We ran DFT-LDA on a neutral missing Al atom (site 2 of 3) in Al6GaBP8 (#111) (calculated in a cell of 32 atoms) (remark: doubtful: the moment doesn't fit the electron count, so bands are partly filled on this k-mesh) and found that its net μ_spin per cell is 0.732 Bohr magnetons and its max. atomic spin moment ms is 0.124 Bohr magnetons.